DFT results

We ran r2SCAN+rVV10 on PtGeSe₃ [C2/m, No. 12] and found that its calculated direct gap Eg^dir is 0.84 eV and its calculated band-gap energy (incl. SOC) is 0.79 eV. We ran r²SCAN on Ag₃PtLa₄ [Pmm2, No. 25] and found that its first-neighbor distance r(La–Pt) is 2.98 angstrom, its first-neighbor distance r(Ag–Ag) is 3.00 angstrom, its first-neighbor distance r(Pt–Ag) is 3.08 angstrom and its first-neighbor distance r(La–Ag) is 3.17 angstrom. We ran r²SCAN on Zr4W2C3P3 [C2/c] and found that its calculated band-gap energy (incl. SOC) is 0.00 eV. We ran r²SCAN on Co₄YB₄ [P4₂/n, No. 86] and found that its intraband plasma frequency is 1.77 eV, its √⟨v_F²⟩ is 2.11 ×10⁵ m/s, its product of resistivity and mean free path is 35.6 ×10⁻¹⁶ Ω m², its lowest plasma frequency ωp is 1.15 eV, its ħω_p (max) is 2.61 eV and its product of bulk resistivity and mean free path (ρ0λ) along the optimal axis is 17.2 ×10⁻¹⁶ Ω m². We ran r²SCAN on K(HF)2(AsF6) [C2/m] and found that its electron effective mass m* is 1.10 m0. We ran r2SCAN+rVV10 on KCaAs [P4/nmm] and found that its electron effective mass m* is 0.28 m0. When Sn₄Y₃La₂ [P2₁/c, No. 14] is calculated with r²SCAN, the resistivity × MFP, worst axis is 79.5 ×10⁻¹⁶ Ω m². When Zn₄Au₂La₃ [C2/m, No. 12] is calculated with r²SCAN, the average partial charge on lanthanum by Bader partitioning is 1.47 e, the average partial charge on gold by Bader partitioning is -1.37 e and the average partial charge on zinc by Bader partitioning is -0.42 e. When Ca3In12Sn [P4/mmm] is calculated with r²SCAN, the σ_abs/V for a small spherical nanoparticle in water at λ = 400–700 nm is 8.0 μm²/μm³ and the σ_abs/V for a small spherical nanoparticle in water at λ = 700–1350 nm is 1.4 μm²/μm³. We ran r²SCAN on Ga₅Ni₂La [Immm, No. 71] and found that its interband ε2 at 0.5 eV is 40, its interband ε2 at 0.75 eV is 42, its interband ε2 at 1 eV is 32, its interband ε2 at 1.25 eV is 25, its interband ε2 at 1.5 eV is 24 and its interband ε2 at 2 eV is 22. When Ag₃C₂O₆ [P1̄, No. 2] is calculated with r2SCAN+rVV10, the band gap pressure coefficient is 11.1 meV/GPa, the calculated band-gap deformation potential dE_g/d ln V is -0.36 eV, the calculated direct band gap deformation potential ∂Eg,dir/∂ln V is -0.51 eV, the slope of ln(magnetic moment) vs. ln(volume) is -0.05 and the bulk modulus (K) is 32.4 GPa. When Au₅Ag₄ [I4/mmm, No. 139] is calculated with r²SCAN, the CIELAB lightness L* is 92, the a* value is -1, the b* value is 23 and the CIELAB chroma is 23. When TlMnF₄·H₂O [C2/c, No. 15] is calculated with r2SCAN+U, the band gap pressure coefficient is -92.0 meV/GPa, the calculated band-gap deformation potential dE_g/d ln V is 2.37 eV, the slope of ln(magnetic moment) vs. ln(volume) is 0.08 and the bulk modulus (K) is 25.7 GPa. When SiP4H8 [P21/c] is calculated with r2SCAN+rVV10, the main component Vzz of the EFG tensor at Si is 0.57 ×10²¹ V/m² and the ηQ(Si) is 0.39. We ran r²SCAN on Ni₃Hf [P6₃/mmc, No. 194] and found that its DOS(EF) (with SOC) is 0.26 per eV per atom and its cohesive energy including spin-orbit coupling is 5.42 eV/atom. When C₁₂H₁₂N₂O₆ [P1̄, No. 2] is calculated with r2SCAN with spin–orbit coupling, the r2SCAN Eg w/ SOC is 3.00 eV.